Calculated properties

- AlAs in F-43m, in uniaxial strain normal to (111), lateral lattice held: r2SCAN (remark: not checked against measurements) ideal strength with lateral strains fixed at zero (first peak in true stress) 14.7 GPa, nominal tensile strain at the stress maximum 16.5 %, theoretical strength as a fraction of the constrained modulus 0.095
- amorphous indium-gallium oxide (1:2 In:Ga), Ga atom (bonded to 5 O; 3.87 Å from the defect) at an O vacancy with one H 2.3 Å away (charge -1; as H on metal; the missing O was bonded to 1 In and 3 Ga; the metals nearest to the vacant site are Ga at 1.6 Å, Ga at 1.7 Å, Ga at 2.3 Å, In at 2.7 Å and Ga at 3.3 Å): LAK on r2SCAN geometries (remark: such values missed their lab check; a learned potential made the glass; metals trap two of the electrons, and in HSE06 such forms are almost never as stable as charge +1) ⁷¹Ga C_Q 12.4 MHz
- zincblende gallium arsenide in F-43m, silicon atom occupying an arsenic lattice site neighboring a vacancy on the arsenic sublattice, charge -1, spin 1/2, about C1 symmetry, nucleus: Si with 4 Ga at 2.35 to 2.41 Å, part of the defect, 4.6 Å from the atom with the most spin: r2SCAN on HSE06 geometries (remark: this charge is never the stable one; the isotropic part lacks core polarization) isotropic part of the ²⁹Si hyperfine tensor -0.09 MHz, anisotropic part b of the silicon-29 hyperfine interaction (where A∥ = a + 2b) -0.46 MHz
- amorphous Ga-Zn oxide (Ga:Zn = 1:2), O atom (bonded to 2 Ga and 1 Zn; 3.57 Å from the defect) at interstitial H (charge +1; as a hydroxyl; nearest metals Zn at 2.4 Å, Zn at 2.5 Å, Ga at 2.6 Å, Zn at 2.7 Å and Ga at 3.4 Å): LAK on r2SCAN geometries (remark: such values missed their lab check; a learned potential made the glass; includes a lasting rearrangement of the glass) ¹⁷O QCC (C_Q) 4.73 MHz
- MoO₂F₂* + Zn* → MoO₂F* + ZnF* over Mo(110) at an Zn precoverage of 14.3 per nm², 1.12 nm² cell: rev-vdW-DF2 (remark: this method missed its lab check on clean surfaces' barriers; the clean surface's value is doubtful; the barrier may be too low, as DFT didn't follow the whole path; only an estimate, as no saddle converged) transition-state destabilization relative to the clean surface, both energies referenced to the gas (positive = less stable) 3.15 eV
- extra tungsten atom in a bond-switched, ordinary-density glassy SiO₂ model, Fermi level at mid-gap: PBEsol on r2SCAN geometries (remark: not checked against measurements; the glass is a bond-switching model; no lower charge was tried; this method may prefer other sites) energetically favored charge state 0.00 e
- H₃PO₄-mediated Si–N bond scission in the SiCN model cluster SiF₃-N(CH₃)₂ in water, 3 further explicit waters, etchant at 1 mol/L, associative path: ωB97M-V/SMD//B3LYP-D4 (remark: this method missed its lab check; no saddle was found, so a constrained structure stands in for it) ΔG‡ of TS4 (Si–N bond scission) measured from the separated reactants at 25 °C 2.2 kJ mol⁻¹
- Pt(111)/w-AlN(0001)/Pt(111) capacitor in short circuit, 8 cation planes thick, fcc Pt strained to fit the film, abrupt single-domain model, with 1 N removed and 1 O added for each outermost cation at its top interface, polarized away from the top interface, at the interface that the polarization points toward: r2SCAN+rVV10 (remark: not checked against measurements; an electrode reconstructed) area-normalised count of contacts from film aluminum to electrode platinum 24.0 per nm², d_min(Al_film–Pt_electrode) 2.51 Å, average Al(film)–Pt(electrode) bond length 2.72 Å
- tetragonal ruthenium(IV) oxide in P4₂/mnm, argon diffusing interstitially: r2SCAN+rVV10 on rescaled r2SCAN geometries (remark: not checked against measurements; run without spin, though r2SCAN would give the crystal moments; the small cell strains the interstitial, raising its energy; reaching this path from the most stable site may cost more) E_m (3D diffusion, without ZPE) 1.30 eV, 3D diffusion barrier with r2SCAN zero-point correction 1.29 eV
- O vacancy with added NH near the interface of amorphous SiO₂ on amorphous InGaZnO₄, 0.7 Å into the amorphous InGaZnO4 from interface 2: HSE06 (remark: one site in one model; the passivant doesn't stay bonded at the defect; not checked against measurements) BE relative to a free NH radical (positive = bound), charge state +1 initial and final 3.93 eV
- alpha-gallium nitride, arsenic atom occupying a nitrogen lattice site neighboring a fluorine atom occupying a nitrogen lattice site, net spin 1 μB at charge +1 and 0 μB at charge 0: HISS (remark: one charge is never the lowest (negative U); this method missed its lab check) transition level ε(0/+) measured from the VBM 2.37 eV, transition level ε(0/+) measured down from the CBM 1.69 eV
- cubic cadmium telluride in F-43m, in tension along [100], other stresses relaxed: r2SCAN (remark: past the first instability in r2SCAN) separation of the cadmium–tellurium neighbours most extended by the load at 30% applied tensile strain 3.002 Å